Calculated properties

Crystal & Space group & Case & Functional & Remark & Result \\
\hline
monoclinic hafnium(IV) oxide & - & tungsten–lutetium defect pair (W_Hf–Lu_Hf), most favourable atomic arrangement for each defect charge & r2SCAN & not checked against measurements & relaxation volume in charge state -1 with the Fermi level at the valence band maximum 3.3 Å³; relaxation volume (charge state -1, electron reservoir at the CBM) 2.4 Å³ \\
elemental silicon & Fd-3m & substitutional V on the Si site at the 90° Shockley partial dislocation, Burgers vector 1/6⟨112⟩, line along ⟨110⟩, glide plane (111), core structure: glide set, with the single-period reconstruction, one defect per 15.4 Å of line & r2SCAN & this method missed its lab check; the clean core has a lower form, which was corrected for & defect–dislocation interaction energy, attraction counted as positive, Fermi energy 0.08 eV above the valence band edge 1.44 eV; defect–dislocation interaction energy, attraction counted as positive, Fermi energy 0.59 eV above the valence band edge 1.10 eV \\
Zn_n cluster (n = 4) on silylated α-cristobalite SiO₂(101) (OSiMe3 coverage 2.4 nm⁻², OH coverage 2.4 nm⁻²) & - & most favorable adsorption geometry found, cluster unreacted with the surface & HSE06+D3(BJ)//r2SCAN+rVV10 & the same calculation in r2SCAN+rVV10 missed its lab check & cohesive energy per atom of the adsorbed cluster, including its bonding to the surface, vs. free atoms (positive = bound) 0.36 eV; E_frag (2 + 2 atoms, fragments adsorbed) 0.13 eV \\
amorphous In-Ga oxide (In:Ga = 1:1) & - & O atom (neighbours Ga at 1.89 Å (which has 5 O), Ga at 1.89 Å (4 O), In at 2.10 Å (5 O)), defect-free, quenched sample 6, 1 eV broadening, energy scale calibrated to ZnO's measured peak & r2SCAN with a full core hole & not checked against measurements; a learned potential made the glass & O K-edge σ_abs at peak 1 of 2 1.08 Mb; σ_abs at O K-edge peak 2 of 2 0.90 Mb \\
ordinary Si-O bond near the o-phase Hf₀.₅Zr₀.₅O₂(100)/a-SiO₂ interface & - & 0.1 Å into the amorphous SiO2 from interface 2, total charge 0, reaction: among the atoms of Si-O + H2, a step that breaks Si-O and H-H and forms Zr-O, Si-H and O-H & r2SCAN+rVV10 & one path at one site in one model; not checked against measurements & energy difference between final and initial states, E_f − Ei 1.87 eV \\
zinc-blende ZnSe & F-43m & In on Zn's site next to N on Se's site, charge 0 & r2SCAN & - & average net Bader charge of 3 zinc atoms at a distance of 2.5 Å from the defect centre 0.91 e; average net Bader charge of 3 selenium atoms at a distance of 3.3 Å from the defect centre -0.82 e; average net Bader charge of 5 selenium atoms at a distance of 4.0 Å from the defect centre -0.82 e; average net Bader charge of 3 selenium atoms at a distance of 4.8 Å from the defect centre -0.82 e; average net Bader charge of 2 zinc atoms at a distance of 5.3 Å from the defect centre 0.81 e \\
W-site Cd in free-standing 2H-WS₂ single layer & - & - & HSE06 & may be a broken-symmetry spin state; such sites, shapes and spins missed their lab check & total spin magnetization for charge state -2 0.0 μ_B \\
Pca2_1 ZrO₂ (101) slab in vacuum (12 cation layers) & - & P ∥ c, OH⁻(ads) on the P+ face and H⁺(ads) on the P− face, 1 of each per 37 Å² cell & one-shot HSE06 on r2SCAN+rVV10 orbitals and geometries & not checked against measurements; rough, as the bare film leaves this phase & H₂O adsorption energy per pair of charges placed on the faces, relative to the clean slab (negative if exothermic) -1.837 eV \\
decomposition of AlH(CH₃)₂* to Al(CH₃)₂* + H* over Al/Sc-terminated Al₃Sc(111) in the presence of preadsorbed atomic bromine (8.6 atoms/nm²) & - & surface cell area 1.16 nm² & optB88-vdW//rev-vdW-DF2 & the same calculation in rev-vdW-DF2 missed its lab check on clean surfaces' barriers; the layer rearranges into a higher form than its reference, and a lower one may exist; an adsorbed state may be short-lived; the saddle has no imaginary mode on a rigid slab & Ea of the reverse step, with the products adsorbed apart as the reference 0.68 eV \\
monoclinic (P21/c) ZrO2 with Y on 6.25% of the cation sites and Mo on 3.12% of the cation sites & - & stress-free, one quasi-random Zr29Y2MoO64 cell & r2SCAN+rVV10 & not checked against measurements & ⟨ε∞⟩ 4.96 \\
4H-carborundum & P6₃mc & gallium–gallium defect pair (Ga_Si–Ga_Si), 4H polytype, charge -1, spin 1/2, on the hexagonal site of Si and the hexagonal site of Si, about Cs symmetry, nucleus: C with 2 Si at 1.82 to 1.83 Å and 2 Ga at 2.01 to 2.03 Å, with the most spin & PBEsol on HSE06 geometries & - & carbon-13 contact hyperfine coupling 16.2 MHz; dipolar ¹³C hyperfine coupling constant T (A∥ = a_iso + 2T) 21.6 MHz; Voronoi atomic spin population ρ 0.230 electrons \\
bare Al(111) surface & - & band of the C-O stretch of CO bonded to Al (mixed with the C-O stretch of CO bonded to Ru; one mode per cell) at the reacting site after the step Ru(dmbd)(CO)3 → Ru(dmbd)(CO)2* + CO* (dmbd = 2,3-dimethylbutadiene), cell area 1.1 nm² & r2SCAN+rVV10 & not checked against measurements; the product may have lower forms & infrared band strength per cell for out-of-plane polarisation 7.5 km/mol \\